DFT results

crystal  case  functional  remark  core-level Ga 2p3/2 binding energy (from the vacuum level of the adsorbate-free surface, calibrated to one measured line) [eV]
a-InGaZnO$_{4}$ (6.9 OH/nm²)  surface Ga atom (bonded to 4 O, and to O of the adsorbate; 2.3 Å below the adsorbate-free surface's top heavy atom) beside intact adsorbed MeOH, areal coverage of 0.86 per square nanometer  r²SCAN ΔSCF on r²SCAN+rVV10 geometries  its lab check passed, but had no case like this; one small patch, and a learned potential made the glass; the surface is metastable, as it has a lower form; its calibration, in a metal, may not carry over; at best metastable, as a reacted form is lower  1122.27